Formula  Space group  Case  Method  Remark  Result
trigonal GeSi3O8  P3  (0001) in-plane biaxial strain of -2.4%  GGA-PBEsol  -  strain energy per atom 4.436 meV/atom; mean biaxial stress (tension positive) -1.575 GPa
rutile SnO2  -  (110) in-plane biaxial strain of +1.2%  GGA-PBE  doubtful: it includes the strain energy of another functional's geometry  strain energy per atom -3.616 meV/atom
In3GaAl2Sb6  Cm  -1.2% uniaxial strain along [100]  GGA-PBEsol  -  strain energy per atom 1.087 meV/atom; axial stress under uniaxial loading (tensile positive) -0.899 GPa
hexagonal Ge3Si3N8  P-6  (0001) in-plane biaxial strain of +1.5%  optB88-vdW  -  strain energy per atom 7.450 meV/atom; mean biaxial stress (tension positive) 6.612 GPa
Mg4SeTe3  P3m1  -0.5% biaxial strain in the (0001) plane  DFT-LDA  -  strain energy per atom 0.329 meV/atom; mean biaxial stress (tension positive) -0.323 GPa
L12 Pt3In  Pm-3m  +1.6% biaxial strain in the (111) plane  SevenNet-l3i5 (machine-learned potential)  -  strain energy per atom 6.106 meV/atom; mean biaxial stress (tension positive) 3.505 GPa
YScSi2O7  C2  +2% uniaxial strain along [100], other dimensions held  PET-MAD-S 1.6 (machine-learned potential)  -  strain energy per atom 4.576 meV/atom; axial stress under uniaxial loading (tensile positive) 5.918 GPa
monoclinic TiHf2NbO8  P2  +1.5% strain along [010], no Poisson relaxation  MACE-MPA-0 (machine-learned potential)  -  strain energy per atom 1.996 meV/atom; axial stress under uniaxial loading (tensile positive) 3.186 GPa
rhombohedral Sc6InN7  R-3m  uniaxially strained by +1.5% along [11-20]  GGA-PBE  -  strain energy per atom 2.718 meV/atom; axial stress under uniaxial loading (tensile positive) 5.076 GPa
4H-ZnS  -  (0001) biaxial strain, ε_∥ = +1.6%, ε_⊥ = 0  Stillinger-Weber (force field)  -  strain energy per atom 4.894 meV/atom; mean biaxial stress (tension positive) 2.393 GPa
Ti2N2O  Cmc21  -1% uniaxial strain along [001]  GGA-PBE  -  strain energy per atom 0.508 meV/atom; axial stress under uniaxial loading (tensile positive) -0.923 GPa
monoclinic Pt3S2Se4  C2/m  (001) in-plane biaxial strain of -1.6%  PET-MAD-S 1.6+D3(BJ) (machine-learned potential)  -  strain energy per atom 4.897 meV/atom; mean biaxial stress (tension positive) -2.337 GPa
BiSb3Se2Te4  Cm  +1.5% uniaxial strain along [010]  PET-MAD-S 1.6+D3(BJ) (machine-learned potential)  -  strain energy per atom 1.004 meV/atom; axial stress under uniaxial loading (tensile positive) 0.671 GPa
orthorhombic Hg2ZnTe3  Imm2  uniaxially strained by -0.75% along [100]  Stillinger-Weber (force field)  -  strain energy per atom 0.286 meV/atom; axial stress under uniaxial loading (tensile positive) -0.381 GPa
orthorhombic W2TeO9  Cmmm  under +4.5% shear between [001] and [010]  PET-OMAD-S (machine-learned potential)  -  strain energy per atom 5.195 meV/atom; shear stress τ 2.394 GPa
trigonal HgMg3S2Se2  P3m1  (11-20) in-plane biaxial strain of -3%  MACE-MPA-0 (machine-learned potential)  -  strain energy per atom 10.05 meV/atom; mean biaxial stress (tension positive) -1.963 GPa
tetragonal Nb3NiZn  I4mm  uniaxially strained by +0.8% along [100]  PET-OMAD-S (machine-learned potential)  -  strain energy per atom 0.243 meV/atom; axial stress under uniaxial loading (tensile positive) 0.576 GPa
tetragonal HfCo2Si  P4/mmm  uniaxially strained by -1% along [110]  CHGNet 0.3.0 (machine-learned potential)  doubtful: it relaxed to a cell whose proportions differ from the given one's by over 8%  strain energy per atom 0.500 meV/atom; axial stress under uniaxial loading (tensile positive) -1.182 GPa
Cd2SSe  Pmn21  +3.6% shear strain between [100] and [010]  GGA-PBEsol  -  strain energy per atom 1.594 meV/atom; shear stress τ 0.530 GPa
orthorhombic Li2Ga  Cmcm  (010) in-plane biaxial strain of +0.5%  PET-OMat-S (machine-learned potential)  -  strain energy per atom 0.123 meV/atom; mean biaxial stress (tension positive) 0.267 GPa
monoclinic Pt4GeSi3  Pm  uniaxially strained by +1% along [100]  PET-OMAD-S (machine-learned potential)  -  strain energy per atom 0.523 meV/atom; axial stress under uniaxial loading (tensile positive) 1.142 GPa
orthorhombic Ti3Pt2CuAl6  Imm2  (010) in-plane biaxial strain of +3%  PET-OMAD-S (machine-learned potential)  -  strain energy per atom 14.79 meV/atom; mean biaxial stress (tension positive) 4.979 GPa
orthorhombic PtNiGeSi  Pmn21  uniaxially strained by -1.6% along [001]  CHGNet 0.3.0 (machine-learned potential)  -  strain energy per atom 0.836 meV/atom; axial stress under uniaxial loading (tensile positive) -1.010 GPa
monoclinic ZrTi3O8  Cm  (100) biaxial strain, ε_∥ = -3%, ε_⊥ = 0  MACE-MPA-0+D3(BJ) (machine-learned potential)  -  strain energy per atom 27.93 meV/atom; mean biaxial stress (tension positive) -11.87 GPa